Calculations on oxygen at the arsenic position in tetragonal InGa$_4$P$_3$As$_2$ [I$\bar{4}$m2] (1 in every 6 substituted) with DFT (r2SCAN) yield a lattice constant a of 3.891 Å, a lattice parameter c of 28.36 Å, an avg. dopant–NN distance (4 neighbors) of 2.226 Å and a relative change in volume per atom of -3.502 %.

Calculations on tellurium at the phosphorus position (site 2 of 3) in orthorhombic lanthanum palladium gold phosphide (La$_2$Pd$_3$AuP$_4$) [C222] (1 in every 12 substituted) with DFT (r2SCAN) yield a lattice constant a of 6.288 Å, a lattice constant b of 6.266 Å, a lattice parameter c of 9.617 Å, an avg. dopant–NN distance (4 neighbors) of 2.630 Å and a relative change in volume per atom of 2.735 %.

With DFT (r2SCAN), we obtain for Y substituting for Ba in Ba2SrMgO [P4/mmm] (1 in 12) a lattice constant a of 5.664 Å, a lattice parameter c of 5.110 Å, an avg. dopant–NN distance (2 neighbors) of 2.246 Å and a relative change in volume per atom of -1.637 %.

With DFT (r2SCAN), we obtain for boron at the carbon position in a sheet of Sc$_4$C$_2$F$_3$ (1 in every 8 substituted) a lattice constant a of 3.303 Å, a separation of the outermost nuclei along the surface normal of 10.31 Å, an avg. dopant–NN distance (6 neighbors) of 2.299 Å and a change in the in-plane area per atom of 1.171 %.

Calculations on a film with its surfaces parallel to the (010) planes of intermetallic W$_5$Ag (parent-cubic {100} orientation, with a thickness of about 14 Å) with DFT-PBEsol yield a lattice constant a of 4.535 Å, a lattice constant b of 4.539 Å, an average nearest-neighbour interatomic distance of 2.674 Å and a separation of the outermost nuclei along the surface normal of 12.07 Å.

Calculations on I substituting for Te (next to 3 As) in Sn2As2Te5 [P-3m1] (1 in 20) with r2SCAN+rVV10 yield a lattice constant a of 4.248 Å, a lattice parameter c of 17.26 Å, an avg. dopant–NN distance (3 neighbors) of 3.143 Å and a relative change in volume per atom of 0.957 %.

With DFT (r2SCAN), we obtain for monoclinic MgZn$_3$Si$_2$O$_8$ [C2] a lattice constant a of 9.559 Å, a lattice constant b of 6.960 Å and a lattice parameter c of 6.478 Å.

With DFT (r2SCAN), we obtain for chlorine at the iodine position (3-fold site) in monoclinic Rb$_2$NbBr$_2$I$_4$ [C2/m] (1 in every 16 substituted) a lattice constant a of 10.47 Å, a lattice constant b of 11.75 Å, a lattice parameter c of 7.741 Å, an average distance from the impurity site to its closest neighbour of 2.406 Å and a relative change in volume per atom of -0.881 %.

With DFT (r2SCAN), we obtain for monoclinic intermetallic Ba$_2$CaPt$_7$Al$_2$ [C2/m] a lattice constant a of 9.753 Å, a lattice constant b of 5.634 Å and a lattice parameter c of 9.199 Å.

Calculations on Ge substituting for N (6-fold site) in BaHfN2 [P4/nmm] (1 in 16) with DFT (r2SCAN) yield a lattice constant a of 4.146 Å, a lattice parameter c of 8.707 Å, an average distance from the impurity site to its closest neighbour of 2.561 Å and a relative change in volume per atom of 4.424 %.

Calculations on niobium at the indium position in zincblende indium(III) nitride (1 in every 16 substituted) with DFT (r2SCAN) yield a lattice constant a of 5.008 Å, an avg. dopant–NN distance (4 neighbors) of 1.970 Å and a relative change in volume per atom of 0.507 %.

Calculations on Co substituting for Ir in Ti2Ir2Au [P4/mbm] (1 in 12) with DFT (r2SCAN) yield a lattice constant a of 7.325 Å, a lattice parameter c of 2.931 Å, an avg. dopant–NN distance (11 neighbors) of 2.675 Å and a relative change in volume per atom of -1.053 %.